Calculations on the reaction O-H* + SbBr3 → O-SbBr2* + HBr (first ligand exchange) on alpha-cristobalite SiO$_2$ (101) surface, single silanol coverage 4.9 /nm² (1.63 nm² cell) with ωB97M-V//r²SCAN+rVV10 (remark: r2SCAN+rVV10 missed its lab check on barriers; a higher saddle may lie on the way) yield a forward reaction barrier from the adsorbed state of 0.92 eV, an apparent activation energy (TS relative to the separated reactants) of 0.20 eV, an E$_a$,rev (from adsorbed products) of 0.42 eV and an energetic span of the reaction path, desorption included (largest rise from any state to a later one) of 0.99 eV.